DFT results

r2SCAN+rVV10 predicts that Br2 Gd2 Ge1 (P$\bar{3}$m1, No. 164) has a formation energy of -1.6 eV per atom.

r2SCAN meta-GGA gives As1 Mg1 Zr1 (P4/nmm, No. 129) a formation energy of -0.8 eV per atom.

r2SCAN meta-GGA predicts that Cu2 Pt9 Ta1 (P4/mmm, No. 123) has a formation energy of -0.4 eV per atom.

r2SCAN+rVV10 predicts that CsNaHfS3 (Cmcm) has a formation energy of -1.7 eV per atom.

r2SCAN+U predicts that CuCdGe2O6 (C2/c) has a formation energy of -1.6 eV per atom.

r2SCAN meta-GGA gives Mn2Ga2Si (P-3m1) a formation energy of -0.1 eV per atom.

r2SCAN+rVV10 gives Cl7 Cs3 Ir1 (P4/mbm, No. 127) a formation energy of -1.7 eV per atom.

r2SCAN+rVV10 gives ordered Sn$_{0.75}$Ge$_{0.25}$Br$_{2}$ (R$\bar{3}$m, No. 166) a formation energy of -0.7 eV per atom.

r2SCAN meta-GGA predicts that Be8 Mo3 Re1 (P3m1, No. 156) has a formation energy of -0.4 eV per atom.

r2SCAN+rVV10 predicts that CuC$_{10}$N$_{2}$H$_{8}$Cl$_{4}$ (P$\bar{1}$, No. 2) has a formation energy of -0.2 eV per atom.

r2SCAN+rVV10 predicts that C$_{13}$H$_{18}$N$_{2}$O$_{3}$Sn (P$\bar{1}$, No. 2) has a formation energy of -0.2 eV per atom.

r2SCAN+rVV10 predicts that ordered Rb$_{0.5}$Li$_{0.5}$BBr$_{4}$ (R$\bar{3}$, No. 148) has a formation energy of -1.0 eV per atom.

r2SCAN+U+rVV10 predicts that F2 Ni1 Pd1 (R$\bar{3}$m, No. 166) has a formation energy of -1.2 eV per atom.

r2SCAN meta-GGA predicts that Cu5 Ga2 Zn5 (R$\bar{3}$m, No. 166) has a formation energy of -0.1 eV per atom.

r2SCAN+rVV10 gives C17H15ClO2 (P21) a formation energy of -0.1 eV per atom.

r2SCAN meta-GGA gives Al1 Mo1 Zr1 (Amm2, No. 38) a formation energy of -0.4 eV per atom.